DFT results

trigonal CdBi9Ca4SbO30 [P312, #149], (0001) face | r2SCAN+rVV10 | semilocal electron affinity 6.72 eV | semilocal ionisation energy 8.07 eV
tetragonal Ga2GeTe [P-4m2, #115] | r2SCAN+rVV10 | density 5.40 g/cm³ | energy above competing phases 10 meV/atom | cohesive energy 3.37 eV/atom
monoclinic MoHoO4Cl [C2/m, #12] | GW (G0W0@r2SCAN) (remark: 4f levels left out) | calculated band gap 5.42 eV
monoclinic TcTi7O16 [P2_1/m, #11] | r²SCAN | shear modulus 62 GPa | Young's modulus 169 GPa
monoclinic Ga2Ba4O7 [P2_1/c, #14] | r²SCAN | density 5.85 g/cm³ | energy above competing phases -41 meV/atom | cohesive energy 5.25 eV/atom
triclinic Rh7Ag24GdF48 [P-1, #2] | r²SCAN | density 6.50 g/cm³ | energy above competing phases 9 meV/atom | cohesive energy 3.49 eV/atom
Ba2Sr(O2)3 [C2/m] | r²SCAN | net magnetic moment 0.00 μB per atom
SrCa3Mn8O16 [Pm] | r2SCAN+U | bulk modulus 120 GPa